Calculated properties

Task: estimate the PET-OMat-S (machine-learned potential) result for ScZn2In (P4/mmm) (remark: without LO-TO splitting).
Answer: highest zone-center phonon frequency 219 cm⁻¹

Q: What does r2SCAN give for B₄AsSb₃ (R3m) (remark: without LO-TO splitting)?
A: The highest zone-center phonon frequency is 661 cm⁻¹.

Q: What does MACE-MPA-0 (machine-learned potential) give for Cu₅Ag₃ (Amm2) (remark: without LO-TO splitting)?
A: The highest zone-center phonon frequency is 205 cm⁻¹.

Task: estimate the PBEsol result for Ti2CO (R3m) (remark: without LO-TO splitting).
Answer: highest zone-center phonon frequency 714 cm⁻¹